At the r2SCAN+rVV10 level, Sn4As3Se (Cmmm) shows a Sn 5s contribution to N(EF) in states per eV per Sn atom of 0.16, a Sn 5p contribution to N(EF) in states per eV per Sn atom of 0.19, an As 4s contribution to N(EF) in states per eV per As atom of 0.023, an As 4p contribution to N(EF) in states per eV per As atom of 0.35 and a Se 4p contribution to N(EF) in states per eV per Se atom of 0.26.

At the r2SCAN meta-GGA level, AlIrSrSi2 (I-4m2) shows a Sr 4d contribution to N(EF) in states per eV per Sr atom of 0.31, an Ir 5d contribution to N(EF) in states per eV per Ir atom of 0.46, an Al 3p contribution to N(EF) in states per eV per Al atom of 0.082 and a Si 3p contribution to N(EF) in states per eV per Si atom of 0.20.

According to r2SCAN meta-GGA, Pd3BaSi (Imma) has a Ba 5d contribution to N(EF) in states per eV per Ba atom of 0.25, a Pd 4d contribution to N(EF) in states per eV per Pd atom of 0.23 and a Si 3p contribution to N(EF) in states per eV per Si atom of 0.75.

At the r2SCAN meta-GGA level, La2RuPt3Al4 (P-4m2) shows a La 5d contribution to N(EF) in states per eV per La atom of 0.87, a La 4f contribution to N(EF) in states per eV per La atom of 0.089, a Ru 4d contribution to N(EF) in states per eV per Ru atom of 0.41, a Pt 5d contribution to N(EF) in states per eV per Pt atom of 0.21 and an Al 3p contribution to N(EF) in states per eV per Al atom of 0.54.

According to r2SCAN meta-GGA, Ag2MgSr2 (C2/m) has a Sr 4d contribution to N(EF) in states per eV per Sr atom of 0.64 and an Ag 4d contribution to N(EF) in states per eV per Ag atom of 0.027.

According to r2SCAN meta-GGA, Cu5Rh3 (R-3m) has a Rh 4d contribution to N(EF) in states per eV per Rh atom of 1.64 and a Cu 3d contribution to N(EF) in states per eV per Cu atom of 0.23.

At the r2SCAN meta-GGA level, Au4AgGe (Amm2) shows an Ag 4d contribution to N(EF) in states per eV per Ag atom of 0.041, an Au 5d contribution to N(EF) in states per eV per Au atom of 0.079, a Ge 4s contribution to N(EF) in states per eV per Ge atom of 0.086 and a Ge 4p contribution to N(EF) in states per eV per Ge atom of 0.38.

At the r2SCAN meta-GGA level, ZnNi2 (Pnma) shows a Ni 3d contribution to N(EF) in states per eV per Ni atom of 0.65 and a Zn 3d contribution to N(EF) in states per eV per Zn atom of 0.012.

At the r2SCAN meta-GGA level, Fe4TaZr3 (P4/mmm) shows a Zr 4d contribution to N(EF) in states per eV per Zr atom of 0.37, a Ta 5d contribution to N(EF) in states per eV per Ta atom of 0.54 and a Fe 3d contribution to N(EF) in states per eV per Fe atom of 0.38.

According to r2SCAN meta-GGA, CuCo (P3m1) has a Co 3d contribution to N(EF) in states per eV per Co atom of 0.62 and a Cu 3d contribution to N(EF) in states per eV per Cu atom of 0.11.

According to r2SCAN+rVV10, Y2InS (R-3m) has an Y 4d contribution to N(EF) in states per eV per Y atom of 0.68, an In 5s contribution to N(EF) in states per eV per In atom of 0.014, an In 5p contribution to N(EF) in states per eV per In atom of 0.32 and a S 3p contribution to N(EF) in states per eV per S atom of 0.039.

At the r2SCAN+rVV10 level, bismuth monophosphide (C2/m) shows a Bi 6s contribution to N(EF) in states per eV per Bi atom of 0.038, a Bi 6p contribution to N(EF) in states per eV per Bi atom of 0.38 and a P 3p contribution to N(EF) in states per eV per P atom of 0.15.

At the r2SCAN meta-GGA level, CuIr4B3 (Pmmm) shows an Ir 5d contribution to N(EF) in states per eV per Ir atom of 0.45, a Cu 3d contribution to N(EF) in states per eV per Cu atom of 0.19 and a B 2p contribution to N(EF) in states per eV per B atom of 0.090.

At the r2SCAN meta-GGA level, β-USi2 (P6/mmm) shows a U 6d contribution to N(EF) in states per eV per U atom of 0.26, a U 5f contribution to N(EF) in states per eV per U atom of 1.42 and a Si 3p contribution to N(EF) in states per eV per Si atom of 0.13.

According to r2SCAN+rVV10, TlGeVTe3 (P2_1/m) has a Te 5p contribution to N(EF) in states per eV per Te atom of 0.049.

According to r2SCAN meta-GGA, Pd2Mg5La (Immm) has a La 5d contribution to N(EF) in states per eV per La atom of 1.30, a La 4f contribution to N(EF) in states per eV per La atom of 0.12 and a Pd 4d contribution to N(EF) in states per eV per Pd atom of 0.13.

According to r2SCAN meta-GGA, Al4Cu9La (I4/mcm) has a La 5d contribution to N(EF) in states per eV per La atom of 1.02, a La 4f contribution to N(EF) in states per eV per La atom of 0.099, a Cu 3d contribution to N(EF) in states per eV per Cu atom of 0.13 and an Al 3p contribution to N(EF) in states per eV per Al atom of 0.63.

At the r2SCAN meta-GGA level, Al4PtFe3 (Pmmm) shows a Fe 3d contribution to N(EF) in states per eV per Fe atom of 0.39, a Pt 5d contribution to N(EF) in states per eV per Pt atom of 0.14 and an Al 3p contribution to N(EF) in states per eV per Al atom of 0.11.

At the r2SCAN meta-GGA level, SnIn2Ir3Y3 (Amm2) shows an Y 4d contribution to N(EF) in states per eV per Y atom of 0.70, an Ir 5d contribution to N(EF) in states per eV per Ir atom of 0.44, an In 5s contribution to N(EF) in states per eV per In atom of 0.040, an In 5p contribution to N(EF) in states per eV per In atom of 0.55, a Sn 5s contribution to N(EF) in states per eV per Sn atom of 0.037 and a Sn 5p contribution to N(EF) in states per eV per Sn atom of 0.56.

According to r2SCAN meta-GGA, Ga5FeHf (P4/mmm) has a Hf 5d contribution to N(EF) in states per eV per Hf atom of 0.46, a Fe 3d contribution to N(EF) in states per eV per Fe atom of 0.97, a Ga 4s contribution to N(EF) in states per eV per Ga atom of 0.035 and a Ga 4p contribution to N(EF) in states per eV per Ga atom of 0.16.

According to r2SCAN meta-GGA, Ga7Zn2Mg2 (C2/m) has a Zn 3d contribution to N(EF) in states per eV per Zn atom of 0.009, a Ga 4s contribution to N(EF) in states per eV per Ga atom of 0.079 and a Ga 4p contribution to N(EF) in states per eV per Ga atom of 0.29.

According to r2SCAN meta-GGA, GaInMg2 (P4/mmm) has an In 5s contribution to N(EF) in states per eV per In atom of 0.091, an In 5p contribution to N(EF) in states per eV per In atom of 0.42, a Ga 4s contribution to N(EF) in states per eV per Ga atom of 0.091 and a Ga 4p contribution to N(EF) in states per eV per Ga atom of 0.46.

At the r2SCAN meta-GGA level, Sr2ZnGa (Fm-3m) shows a Sr 4d contribution to N(EF) in states per eV per Sr atom of 0.59, a Zn 3d contribution to N(EF) in states per eV per Zn atom of 0.009, a Ga 4s contribution to N(EF) in states per eV per Ga atom of 0.028 and a Ga 4p contribution to N(EF) in states per eV per Ga atom of 1.48.

According to r2SCAN meta-GGA, Y3IrAu2In3 (P-62m) has an Y 4d contribution to N(EF) in states per eV per Y atom of 0.75, an Ir 5d contribution to N(EF) in states per eV per Ir atom of 0.54, an Au 5d contribution to N(EF) in states per eV per Au atom of 0.062, an In 5s contribution to N(EF) in states per eV per In atom of 0.023 and an In 5p contribution to N(EF) in states per eV per In atom of 0.57.

According to r2SCAN meta-GGA, ScNiCu2 (I4/mmm) has a Sc 3d contribution to N(EF) in states per eV per Sc atom of 0.41, a Ni 3d contribution to N(EF) in states per eV per Ni atom of 0.23 and a Cu 3d contribution to N(EF) in states per eV per Cu atom of 0.11.

At the r2SCAN meta-GGA level, TbRh2Si2 (I4/mmm) shows a Tb 5d contribution to N(EF) in states per eV per Tb atom of 0.68, a Rh 4d contribution to N(EF) in states per eV per Rh atom of 0.39 and a Si 3p contribution to N(EF) in states per eV per Si atom of 0.25.

At the r2SCAN meta-GGA level, Ga3In3CuGe2 (P-62m) shows a Ge 4p contribution to N(EF) in states per eV per Ge atom of 0.39.

According to r2SCAN meta-GGA, ZrCr2Li3S6 (C2/m) has a Cr 3d contribution to N(EF) in states per eV per Cr atom of 1.37, a Zr 4d contribution to N(EF) in states per eV per Zr atom of 0.60 and a S 3p contribution to N(EF) in states per eV per S atom of 0.22.

At the r2SCAN+rVV10 level, BiSb (R-3m) shows a Bi 6s contribution to N(EF) in states per eV per Bi atom of 0.009, a Bi 6p contribution to N(EF) in states per eV per Bi atom of 0.065, a Sb 5s contribution to N(EF) in states per eV per Sb atom of 0.017 and a Sb 5p contribution to N(EF) in states per eV per Sb atom of 0.051.

According to r2SCAN meta-GGA, Ga2Ca3Si2 (Immm) has a Ca 3d contribution to N(EF) in states per eV per Ca atom of 0.27, a Ga 4s contribution to N(EF) in states per eV per Ga atom of 0.038, a Ga 4p contribution to N(EF) in states per eV per Ga atom of 0.20 and a Si 3p contribution to N(EF) in states per eV per Si atom of 0.14.

According to r2SCAN meta-GGA, YRuAl (Pnma) has an Y 4d contribution to N(EF) in states per eV per Y atom of 0.37, a Ru 4d contribution to N(EF) in states per eV per Ru atom of 0.51 and an Al 3p contribution to N(EF) in states per eV per Al atom of 0.35.

At the r2SCAN meta-GGA level, TbFe6Sn6 (Cmcm) shows a Tb 5d contribution to N(EF) in states per eV per Tb atom of 0.52, a Fe 3d contribution to N(EF) in states per eV per Fe atom of 0.47, a Sn 5s contribution to N(EF) in states per eV per Sn atom of 0.033 and a Sn 5p contribution to N(EF) in states per eV per Sn atom of 0.15.